Simulation summary

| crystal | case | functional | remark | result |
|---|---|---|---|---|
| Ru (0001), bare | reaction Hf(NMe2)4 → Hf(NMe2)3* + NMe2* (Hf(NMe2)4 = tetrakis(dimethylamido)hafnium) at a full inhibitor layer of 1-hexyne (bound by BuCCH → C6H9* + ½ H2; 6.3 per nm²), less one molecule per cell,, 1.57 nm² cell | rev-vdW-DF2//r2SCAN+rVV10 | not checked against measurements; from a constrained structure, not a true saddle | ΔE‡ relative to the separated reactants 5.73 eV; surface reaction barrier starting from the adsorbed state 6.24 eV; ΔE_TS, inhibited minus uninhibited surface, each at its best site 8.29 eV |
| non-crystalline SiO2 with 4.1 surface OH groups per square nanometer | reaction O-H* + Hf(NEtMe)4 → O-Hf(NEtMe)3* + HNEtMe (Hf(NEtMe)4 = tetrakis(ethylmethylamido)hafnium) at a full inhibitor layer of trimethoxy(propyl)silane (bound by Si(nPr)(OMe)3 + H* → SiC5H13O2* + CH4O; 2.8 per nm²), less one molecule per cell,, 1.45 nm² cell | rev-vdW-DF2//r2SCAN+rVV10 | not checked against measurements; from a constrained structure, not a true saddle; one patch of a glass that a learned potential made; the slab has a lower form | ΔE‡ relative to the separated reactants -0.80 eV |
| non-crystalline Al2O3 with 7.2 surface OH groups per square nanometer | reaction [C6H6N]* + MoOF4 → F* + [C6H6N]MoOF3 at a full inhibitor layer of aniline (bound by aniline + OH* → C6H6N* + H2O; 4.5 per nm²), 1.11 nm² cell | rev-vdW-DF2//r2SCAN+rVV10 | not checked against measurements; from a constrained structure, not a true saddle; one patch of a glass that a learned potential made; the slab has a lower form; the top may be a constrained point on the way into the layer | ΔE‡ relative to the separated reactants 0.56 eV |
| amorphous Si3N4 surface with 4.3 NH2 nm⁻² and 4.3 NH nm⁻² | reaction [C2H4S2]H* + MoO2Cl2 → [C2H4S2]MoO2Cl* + HCl at a full inhibitor layer of 1,2-ethanedithiol (bound by ethanedithiol + NH2* → C2H5S2* + NH3; 3.4 per nm²), 1.16 nm² cell | rev-vdW-DF2//r2SCAN+rVV10 | not checked against measurements; its edge-sharing tetrahedra may be unusually reactive; one patch of a glass that a learned potential made; the reference layer relaxed to a lower form; the slab has a lower form | ΔE‡ relative to the separated reactants 0.29 eV; surface reaction barrier starting from the adsorbed state 0.83 eV; reaction energy before product desorption, relative to the separated reactants -0.31 eV; reaction energy from the separated reactants to the separated products 0.01 eV |